With r²SCAN, we obtain for a neutral W monovacancy (V_W) in tetragonal Ru3Si2W (space group #123) (24-atom supercell, referenced to the pure elements) (remark: doubtful) a defect formation energy of 2.84 eV. Calculations on a neutral H interstitial (H_i) in tetragonal LiMnSb (space group #129) (24-atom supercell, referenced to the pure elements) with r²SCAN yield a defect formation energy of 0.83 eV.